With DFT-LDA, we obtain for a nanosheet of MoReS4 (Pm) (1 layer) (remark: doubtful: it includes the strain energy of another functional's geometry) an E_f of -0.73 eV/atom.
Calculations on a LuCuNI(11-20) slab (P3m1) (5.6 Å film) with DFT (PBEsol) yield a VBM depth below vacuum of 3.84 eV.
With rigid-ion Morse (force field), we obtain for Mg2ZnO3 (Cmc21) a cell volume per atom of 11.9 A^3/atom.
With DFT (PBEsol), we obtain for the Al_{Sc}^{0} defect in Sc2Ta2Al3 (Cmmm) (28-atom cell, from the pure elements) a defect formation enthalpy ΔHf of 0.71 eV.
With r2SCAN meta-GGA, we obtain for Hf3Zr2N5 (R-3m) a DOS near EF (about ±0.4 eV) of 0.288 states/eV per atom.
With r²SCAN+D4, we obtain for a HgZn4Se4Te(1 0 0) slab (Imm2) (6.3 Å film) an EA of 4.06 eV.
With r2SCAN meta-GGA, we obtain for Li5NCl2 (R-3m) an a-axis lattice constant of 3.623 angstrom and a length of lattice vector c of 28.56 angstrom.
Calculations on an Ag2Cu2Al(11-20) slab (R3m) (4.2 Å film) with r2SCAN meta-GGA yield a WF of 4.49 eV.